First-principles data

| crystal | symmetry | case | theory | remark | result |
|---|---|---|---|---|---|
| CsHgSb | P63/mmc | - | PBEsol | - | mass density 6.442 g/cm^3; average nearest-neighbour interatomic distance 3.205 Å; unit cell dimension a 4.845 Å; c-axis lattice parameter 11.54 Å; Cs-site bond length averaged over the 12 nearest neighbours 4.019 Å |
| NiAl3 | R-3m | under biaxial strain of -0.75% in the (0001) plane | PBEsol | doubtful | c-axis lattice parameter 24.95 Å |
| MoNbTi2O8 | C2/m | under 4 GPa | optB88-vdW | - | density of states within about 0.4 eV of the Fermi energy 0.417 states/eV per atom; spin polarisation in the vicinity of the Fermi level 23.05 %; maximum atom-resolved spin moment 1.242 μB |
| ordered ZnS0.75Te0.25 | Cm | -3% biaxial strain parallel to (001), zero out-of-plane strain | r2SCAN | - | calculated energy band gap 1.4 eV |
| Sn3SiS8 | P-3m1 | - | PBE+D3(BJ) | - | mass density 4.162 g/cm^3; average nearest-neighbour interatomic distance 2.518 Å; unit cell dimension a 3.566 Å; c-axis lattice parameter 23.22 Å; S-site bond length averaged over the 3 nearest neighbours 2.518 Å |
| ordered W0.375Mo0.625N | Cm | - | PBE | - | formation energy per atom -0.4 eV atom⁻¹ |
| Bi3SbSeTe5 | Pm | - | GFN1-xTB (tight binding) | - | volume 29 A^3/atom |
| Ge2ScGaTe5 | P3m1 | - | revPBE | doubtful: it includes the strain energy of another functional's geometry | formation energy per atom -0.4 eV atom⁻¹ |